First-principles data

When the gas-phase ion-pair formation e⁻ + MoCl5(SMe2) → MoCl5⁻ + Me2S⁺ + e⁻ is calculated with ωB97M-V//ωB97X-D3(BJ) (remark: not checked against measurements), the thermochemical threshold at 0 K is 5.00 eV.

We ran r2SCAN-D4//ωB97X-D3(BJ) on the gas-phase ion-pair formation e⁻ + SiF2(NEtMe) → SiF(NEtMe)⁺ + F⁻ + e⁻ (remark: not checked against measurements) and found that its thermochemical threshold at 0 K is 9.94 eV.

When an In atom (bonded to 4 O; to 5 O without the defect; 2.64 Å from the defect) at an O vacancy holding one H (charge +1; as H on metal; the missing O was bonded to 3 In and 1 Zn; nearest metals Zn at 1.8 Å, In at 2.1 Å, In at 2.3 Å, In at 2.6 Å and In at 3.4 Å) in amorphous ternary oxide containing indium and zinc in a mole ratio of 2 to 1 is calculated with r²SCAN (remark: not checked against measurements; a learned potential made the glass; without the cell's charged background, about 0.2 eV higher per unit of positive charge; with the core hole its sign may differ), the In 1s XPS binding energy shift (initial-state approximation) referenced to the mean of all In sites in the defect-free film is 0.38 eV and the In 1s binding energy shift in the initial-state approximation, relative to the same atom without the defect is 0.50 eV.

When an In atom (neighbours O at 2.05, 2.07 and 2.14 Å; nearest metal Zn at 3.25 Å; 3.18 Å from the defect) with the most spin in its sphere at an O vacancy holding one H (charge 0; as H on metal; the missing O was bonded to 2 Ga and 2 Zn; nearest metals Ga at 1.7 Å, Zn at 2.5 Å, Ga at 2.9 Å, In at 3.3 Å and Zn at 3.5 Å) in underdense amorphous InGaZnO4 of density 5.24 g/cm³ is calculated with LAK on r2SCAN geometries (remark: a learned potential made the glass; this form is never the stable one in HSE06), the s-channel spin population in the atom's projector augmented-wave sphere is 0.188 electrons, the p contribution to the atom's net spin in its projector augmented-wave (PAW) sphere is 0.107 electrons and the d-orbital spin population in the atom's PAW sphere is -0.007 electrons.

We ran HSE06 on r2SCAN geometries on an O atom (bonded to 3 In; to 4 In without the defect; 2.37 Å from the defect) at an O vacancy holding one H (charge +1; as H on metal; the missing O was bonded to 2 In and 1 Zn; nearest metals In at 1.9 Å, Zn at 2.3 Å, In at 2.6 Å, Ga at 2.9 Å and Ga at 3.3 Å) in a-InGaZnO (In:Ga:Zn = 3:2:1) (remark: such values missed their lab check; a learned potential made the glass; includes a lasting rearrangement of the glass) and found that its C_Q(¹⁷O) is 4.68 MHz.

When the reaction La-O + H2O → La-OH + H-O of one molecule with one La-O bond in amorphous phase of LaAlO3 (at one 2.48 Å bond picked as typical, with the attacked La bonded to 8 O, and the leaving O to 4 La at angles of 94°, 98° and 147° to the bond, with the molecule beside it, before it reacts) is calculated with r2SCAN+rVV10 (remark: a learned potential made the glass; other bonds change too), the net Bader charge of the lanthanum atom under attack is 2.16 e, the Bader charge on the leaving O atom is -1.36 e, the atoms-in-molecules (AIM) net charge of the molecule's oxygen is -1.34 e and the net Bader charge on the transferring H is 0.64 e.

When the SiClCH3* → CH3* + SiCl* reaction on silicon-terminated MnP-type RhSi(011) (axes b < a < c) is calculated with optB88-vdW//rev-vdW-DF2 (remark: the same calculation in rev-vdW-DF2 missed its lab check), the E_TS − E_IS, with the adsorbed reactant as initial state is 1.00 eV.

We ran RPBE-D3//r2SCAN+rVV10 on SiF4 adsorbed on fluorinated wurtzite ZnO(10-10), with 11.9 F per nm² (coverage 0.75 per nm², intact) (remark: not checked against measurements; distant slab atoms move, so it may depend on the cell's size; the surface is metastable, as it has a lower form; a bond of the surface opens) and found that its binding energy to the surface (negative if bound) is 0.46 eV.